amorphous ternary oxide containing indium and zinc in a mole ratio of 2 to 1, O atom (bonded to 3 In and 1 Zn at 2.04 to 2.28 Å) (the higher in coupling of 2 such), defect-free, quenched sample 7 by r²SCAN with semicore states (remark: such values missed their lab check; a learned potential made the glass) → ¹⁷O quadrupole coupling constant (C_Q) 2.60 MHz
amorphous ternary oxide containing indium and gallium in a mole ratio of 3 to 1, O atom (bonded to 4 In at 2.03 to 2.28 Å), defect-free, quenched sample 7 by LAK on r²SCAN geometries (remark: such values missed their lab check; a learned potential made the glass; the sign means little, as η is near 1) → ¹⁷O quadrupole coupling constant (C_Q) -1.32 MHz
CH$_{3}$CH(CH$_{3}$)OH* → CH$_{3}$C(CH$_{3}$)OH* + H* on Cp-precovered Ir(111) (1.9 Cp/nm²), 1.61 nm² cell by harmonic transition-state theory on optB88-vdW//rev-vdW-DF2 (remark: the same calculation in rev-vdW-DF2 missed its lab check on clean surfaces' barriers; the layer has a lower arrangement that the search missed; may be too fast, as any rise to the separated fragments isn't counted) → lg(k$_{fwd}$/s⁻¹) at 200 °C 5.1, lg(k$_{fwd}$/s⁻¹) at 300 °C 6.4, lg(k$_{fwd}$/s⁻¹) at 400 °C 7.4
gas-phase protolysis TaHCp2(OH)2 + H2O → TaCp2(OH)3 + H2 by PBE0-D3(BJ)//ωB97X-D3(BJ) (remark: the same calculation in ωB97M-V missed its lab check on transition metals' reaction enthalpies) → ΔH$_{r}$(T = 298 K) -46.1 kJ mol⁻¹
gaseous CHFBrI, name: bromofluoroiodomethane by G0W0@ωB97X-D3(BJ)//ωB97X-D3(BJ) → ionization energy of occupied level 7, counted from the highest, degenerate levels grouped 17.1 eV, ionization energy of occupied level 8, counted from the highest, degenerate levels grouped 18.6 eV
Zn adatom on a freestanding 2H-WS$_{2}$ monolayer by rev-vdW-DF2 (remark: not checked against measurements) → neutral formation energy referenced to hcp Zn 0.95 eV
attack of aqueous F⁻, accompanied by NH$_{4}$⁺, on SiGe (modeled by the SiH(GeH$_{3}$)(OH)-GeH$_{3}$ cluster) with rupture of the Si–Ge bond, 3 further explicit waters, etchant at 1 mol/L, its parts already together, associative path by r²SCAN-D4/SMD//B3LYP-D4 (remark: this method missed its lab check; no saddle was found, so a constrained structure stands in for it) → free energy of the Si–F bond-forming transition state TS1 relative to the isolated reactants at 25 °C 34.9 kJ mol⁻¹
diamond cubic Si (Fd$\bar{3}$m, No. 227), interstitial Mg, charge +1, spin 1/2, about Td symmetry, nucleus: Si with 4 Si at 2.36 Å, 4.73 Å from the atom with the most spin, mean of 4 alike by DD-PBE0 on HSE06 geometries (remark: probably depends on the cell's size; sensitive to the k-mesh) → spin-up minus spin-down electron count in the atom's Voronoi cell 0.005 electrons
Si_3≡C• defect near the interface of SiO$_{2}$ on the polar faces of 4H-SiC, 0.8 Å into the 4H-SiC from interface 2, the C face, (000-1), of 4H-SiC against SiO2, total charge 0, reaction: C-H + HCl → C-Cl + H2 by RPBE + transition-state theory with a kT/h prefactor (remark: one path at one site in one model; an end point may not be fully relaxed; the reactants have a lower arrangement; not checked against measurements) → log10(k$_{f}$/s⁻¹) with zero-point energy correction at 125 °C -57.3, log10(k$_{f}$/s⁻¹) with zero-point energy correction at 400 °C -28.4
single Sc atom on unsupported 1H-phase TaS$_{2}$ monolayer with one substitutional O at an upper-face S site, where it lands from above, in a periodic sheet of 48 atoms by rev-vdW-DF2 → work function of the atom-bearing side 5.09 eV
β-Si3N4(0001) with 6.0 NH2 and 6.0 NH per nm², gain peak (mostly the antisymmetric N-H stretch of hydrogen-bonded NH2 bonded to Si) in the infrared difference spectrum (after less before, reacting groups only, field normal to the surface, 20 cm-1 line width) of the step N-H* + Si(nPr)(OMe)3 → N-Si(nPr)(OMe)2* + MeOH, 1.5 nm² cell by r²SCAN+rVV10 (remark: not checked against measurements; the product may have lower forms) → gain in integrated IR intensity per cell, taken as that of one line of matching height 14 km/mol
amorphous SiO2 with 4.1 OH per nm², band of the rock of CH3 bonded to C (mixed with the rock of CH3 bonded to N; one mode per cell) at the reacting site after the step (O)2Hf(NEtMe)2* + H2O → (O)2Hf(NEtMe)(OH)* + HNEtMe (earlier: Hf(NEtMe)4 binds at O-H and loses NEtMe as HNEtMe, then the grafted group loses NEtMe as HNEtMe to another O-H), 1.5 nm² cell by DFT-PBEsol (remark: not checked against measurements; one small patch, and a learned potential made the glass; the product may have lower forms) → infrared intensity per cell for polarization perpendicular to the surface 0.7 km/mol